DFT results

[r2SCAN+rVV10] bare Pd(111) surface, Si atom (in Cl3Si; bonded to 3 Cl, and to 3 Pd of the surface) of reacted SiCl4 (split into Cl3Si (on Pd) and Cl (on Pd)), coverage 0.95 per nm² (remark: other products may be lower): shortest bond length Si-Cl = 2.10 Å, longest bond length Si-Cl = 2.20 Å, shortest bond length Si-Pd (to the surface) = 2.39 Å, longest bond length Si-Pd (to the surface) = 2.44 Å, height above the adsorbate-free surface's top heavy atom = 1.8 Å